{"formula": "AgVO3 (silver metavanadate)", "sg": "R3m", "xc": "r2SCAN+U", "net spin moment [μB/atom]": 0.00}
{"formula": "Y7As3Se6", "sg": "R-3", "xc": "DFT (r2SCAN)", "net spin moment [μB/atom]": 0.00}
{"formula": "Mg2Mo2C", "sg": "P-3m1", "xc": "r2SCAN-L", "net spin moment [μB/atom]": 0.00}
{"formula": "K2ZnSe2", "sg": "Ibam", "xc": "DFT (r2SCAN)", "net spin moment [μB/atom]": 0.00}
{"formula": "Pd8Cu7In3", "sg": "Cmmm", "xc": "vdW-DF-cx", "net spin moment [μB/atom]": 0.00}
{"formula": "Ti9C8As2", "sg": "P-3m1", "xc": "DFT-PBEsol", "net spin moment [μB/atom]": 0.00}
{"formula": "Cu5MoRe3Te16", "sg": "P-42m", "xc": "DFT (r2SCAN)", "net spin moment [μB/atom]": 0.00}
{"formula": "Sc16Pt7Ge8", "sg": "P1", "xc": "DFT (r2SCAN)", "net spin moment [μB/atom]": 0.03}
{"formula": "GeSb6", "sg": "R-3m", "xc": "r2SCAN+rVV10", "net spin moment [μB/atom]": 0.00}
{"formula": "MgVOsIr", "sg": "P4mm", "xc": "DFT (r2SCAN)", "remark": "the magnetic order is undecided", "net spin moment [μB/atom]": 0.00}
{"formula": "Ru3IrTe6Se2", "sg": "R-3", "xc": "DFT (r2SCAN)", "net spin moment [μB/atom]": 0.00}
{"formula": "BiCoO3 (bismuth cobaltite)", "sg": "P21/m", "xc": "r2SCAN+U", "net spin moment [μB/atom]": 0.00}
{"formula": "NbNiSe2", "sg": "Pmna", "xc": "r2SCAN+rVV10", "net spin moment [μB/atom]": 0.00}
{"formula": "A-type dysprosia", "xc": "r2SCAN+rVV10", "remark": "4f moments left out", "net spin moment [μB/atom]": 0.00}
{"formula": "Hf3Bi2N2", "sg": "R-3m", "xc": "r2SCAN+D4", "net spin moment [μB/atom]": 0.00}
{"formula": "Zn3WO6", "sg": "Pa-3", "xc": "r2SCAN+rVV10", "net spin moment [μB/atom]": 0.00}
{"formula": "Mg9Be", "sg": "Pmmn", "xc": "DFT (r2SCAN)", "net spin moment [μB/atom]": 0.00}
{"formula": "AgAuSe", "sg": "C2/m", "xc": "r2SCANh", "net spin moment [μB/atom]": 0.00}
{"formula": "CsRb3MgBr6", "sg": "R-3c", "xc": "r2SCAN+rVV10", "net spin moment [μB/atom]": 0.00}
{"formula": "CaCd2ZnS4", "sg": "Pc", "xc": "DFT (r2SCAN)", "net spin moment [μB/atom]": 0.00}
{"formula": "CuGaSiTe4", "sg": "I-4", "xc": "hybrid DFT (HSE06)", "net spin moment [μB/atom]": 0.00}
{"formula": "InSbSe3", "sg": "P321", "xc": "vdW-DF-cx", "net spin moment [μB/atom]": 0.00}
{"formula": "CsMn2Se3", "sg": "Cmcm", "xc": "r2SCAN+rVV10", "net spin moment [μB/atom]": 0.00}
{"formula": "NiCu7Al6", "sg": "R-3m", "xc": "DFT (r2SCAN)", "net spin moment [μB/atom]": 0.00}